Simulation summary

Crystal  Space group  Case  Theory  Remark  Defect formation energy E^f for a mid-gap Fermi level [eV]  Favored charge state for the Fermi level at the gap center [e]
HfZrO4  Cmmm  interstitial C, with the pure elements as reservoirs  r2SCAN with HSE06 band edges  a lower state may be missing; not checked against measurements  3.74  4
h-BN  P63/mmc  Pd on B's site, with the pure elements as reservoirs  rev-vdW-DF2 with HSE06 band edges  not converged with the cell's size; not checked against measurements  8.49  0.00